First-principles data

1. hydrogen interstitial near the heterointerface of an amorphous HfO2 film on amorphous Al2O3, amorphous Al2O3 layer, 0.3 Å away from interface 2, bonded to 1 oxygen when the charge is +1 and to 2 hafnium when it is -1: HSE (remark: one site in one model; a metastable level; its depth differs with its charge; this method missed its lab check; includes rebonding) vertical charge transition level above the VBM of amorphous HfO2 (charge 0 → +1) 0.41 eV, lattice relaxation energy following the vertical 0 → +1 transition 4.77 eV, ΔQ (+1/0) 6.7 amu^½ Å